DFT results

When YAl<sub>2</sub>N<sub>3</sub> (No. 71) is calculated with SevenNet-l3i5 (machine-learned potential), the atomic volume is 10.8 Å^3/atom.